DFT results

DFT (PBEsol) predicts that diffusion of the pair of substitutional Mg and a vacancy on Al sites along the Σ5 (310)[001] symmetric tilt grain boundary in CsCl-type IrAl (remark: not checked against measurements) has a segregation energy from the same defect in bulk IrAl (negative if bound) of -0.12 eV.